K2VMnF6 (Fm-3m) was studied in HLE16 (remark: doubtful), where its mean electron mass equals 2.61 electron masses.

tetragonal FrLiHgS₂ (I4̄m2) was studied in MS-B86bl, where its mean electron mass equals 0.21 electron masses.

monoclinic NaAsS₂ (C2/c) was studied in AM05, where its mean electron mass equals 0.36 electron masses.

cubic AlNbO₄ (F4̄3m) was studied in r²SCAN+D3(BJ)-ATM, where its mean electron mass equals 2.38 electron masses.

Within HSE06, rhombohedral NaIBr₆ (R3̄) is found to have a mean electron mass of 3.02 electron masses.

monoclinic PbSnSTe (C2/m) was studied in HSE06 (remark: doubtful), where its mean electron mass equals 0.12 electron masses.

cubic ordered Cs₀.₇₅Na₀.₂₅Au (Pm3̄m) was studied in mBJ, where its mean electron mass equals 0.43 electron masses.

Within r2SCAN, tetragonal CdSc₂O₄ (P4̄2m) is found to have a mean electron mass of 0.49 electron masses.

tetragonal Sr₃AsClBr₂ (P4/mmm) was studied in PBEsol, where its mean electron mass equals 0.37 electron masses.

Within r2SCAN, tetragonal K₂HgSiSe₄ (I4̄2m) (remark: doubtful) is found to have a mean electron mass of 0.63 electron masses.

Within r2SCAN, monoclinic CaZrGeO₅ (C2/c) is found to have a mean electron mass of 0.53 electron masses.

Within PBEsol, orthorhombic BaSc₂S₂Se₂ (Cccm) is found to have a mean electron mass of 0.85 electron masses.

CuScSe2 (I-42d) was studied in r2SCAN, where its mean electron mass equals 1.09 electron masses.

tetragonal YCuOTe (P4/nmm) was studied in r²SCAN+D3(BJ)-ATM, where its mean electron mass equals 1.16 electron masses.

Within r²SCAN+D3(BJ), rhombohedral C₅P₄ (R3c) is found to have a mean electron mass of 2.38 electron masses.

orthorhombic Cs₂Na₂HfTe₄ (C222) was studied in HSE06 (remark: doubtful), where its mean electron mass equals 1.18 electron masses.